Simulation summary

compound & symmetry & case & method & remark & ΔE_sub [eV] \\
\hline
ordered Ta0.75Nb1.25C & P3m1 & substitutional tungsten on the tantalum site (site 1 of 3), 1-in-12 replacement & PET-MAD-S 1.6 (machine-learned potential) & - & 0.96 \\
permingeatite (Cu3SbSe4) & - & substitutional niobium on the antimony site, 1-in-4 replacement & r2SCAN+SOC & doubtful: it includes the strain energy of another functional's geometry & -1.68 \\
Bi2Te & P-3m1 & substitutional tin on the bismuth site (site 2 of 3), 1-in-24 replacement & LDA & doubtful: it includes the strain energy of another functional's geometry & -0.35 \\
GaBPSb & Cm & substitutional selenium on the phosphorus site (next to 1 B), 1-in-6 replacement & PBEsol & - & 0.94 \\
SrMg2PtGe & I4mm & substitutional indium on the magnesium site, 1-in-10 replacement & HSE06 & - & -0.28 \\
TiPtS4 & P-3m1 & Ta substituting for Ti, 1 in 4 & LDA & doubtful: it includes the strain energy of another functional's geometry & 0.73 \\
Ag2Ga2STe3 & C2 & Sb substituting for Te (site 1 of 2), 1 in 12 & PBEsol & - & 1.02 \\
Mg2Ga & P-62m & substitutional tin on the magnesium site (13-fold site), 1-in-18 replacement & PBEsol & - & 0.26 \\
Zr3FeSi3 & C2/m & substitutional manganese on the iron site, 1-in-6 replacement & HSE06 & - & 0.74 \\
Ba2LaRuO6 & P-1 & substitutional phosphorus on the ruthenium site, 1-in-4 replacement & r²SCAN & not the ground state & -2.68 \\
KV3O8 (potassium trivanadate) & P2_1/m & substitutional lithium on the potassium site, 1-in-4 replacement & r²SCAN & - & 0.79 \\
Nb3S4 & P6_3/m & substitutional lithium on the niobium site, 1-in-12 replacement & PET-OMAD-S (machine-learned potential) & - & 0.67 \\
Mg8PdAu2 & Immm & substitutional lithium on the magnesium site (next to 2 Au, 8 Mg and 2 Pd), 1-in-32 replacement & r²SCAN & - & -0.14 \\
Ca2TiRh4As3 & P-4m2 & substitutional antimony on the arsenic site (4-fold site), 1-in-9 replacement & PET-OMat-S (machine-learned potential) & - & 0.41 \\
Ba3NiO4 & R-3c & substitutional cesium on the barium site, 1-in-12 replacement & r2SCAN+rVV10 & - & 3.37 \\
AuCu2Zn & I4/mmm & substitutional palladium on the gold site, 1-in-8 replacement & r²SCAN & - & -0.42 \\